Calculated properties

* the gas-phase reaction TaCl4(NHiPr) → TaHCl4 + HN=CMe2: PBE0-D3(BJ) (remark: not checked against measurements) ΔH_298K for the reaction 199.0 kJ mol⁻¹, molar reaction entropy Δ_rS_m at 298 K and 1 bar 175 J/(mol K)